C11H16BNO4 (P21) by r2SCAN+rVV10 → mean Bader basin volume V$_{Bader}$ of C 9.9 Å³, mean Bader basin volume V$_{Bader}$ of H 5.4 Å³, mean Bader basin volume V$_{Bader}$ of B 2.0 Å³, mean Bader basin volume V$_{Bader}$ of O 17.9 Å³, mean Bader basin volume V$_{Bader}$ of N 10.8 Å³
Mo$_{3}$TaZr$_{2}$ (No. 166) by DFT (r2SCAN) → interband imaginary permittivity ε″ at 3 eV 20, interband imaginary permittivity ε″ at 5 eV 13